Formula & Space group & Case & Method & Remark & Result \\
\hline
Zr2CS MAX phase & P63/mmc & (11-20) surface, 5.1 Å film & PBEsol & - & mean distance to the nearest neighbour 2.316 Å; distance between the film's outermost nuclei 3.812 Å; shortest distance between two atoms 2.189 Å \\
MgNiH3 & Pm-3m & - & PBE & - & density of states within about 0.4 eV of the Fermi level 0.124 states/eV per atom \\
Sb2SSeTe & R3m & - & PBE+D3(BJ) & - & lattice constant a 4.060 Å; lattice constant c 28.29 Å \\
InAl3C3 & P-6m2 & As_C (4-fold site), sublattice concentration 1/12 & SCAN & doubtful: it includes the strain energy of another functional's geometry & substitution energy -1.0 eV \\
Zr4CN3 & Pmmm & neutral V_C, 32 atoms/cell & PBE & - & density of states within about 0.4 eV of the Fermi level 0.336 states/eV per atom \\
AuCdSb & F-43m & - & PBE & - & lattice constant a 6.676 Å; density 9.625 g/cm³; mean distance to the nearest neighbour 2.891 Å; mean distance from Au to its 8 nearest neighbours 2.891 Å \\
In2SbBi & - & thin (11-20)-oriented layer, slab thickness ca. 7 Å, Miller indices {110} referred to the underlying cubic lattice & HSE06 & - & ionization potential 4.7 eV \\
B2 GdCd & - & (1 1 0) surface plane, film thickness 21.0 Å & PBEsol & - & surface energy 1.0 J/m² \\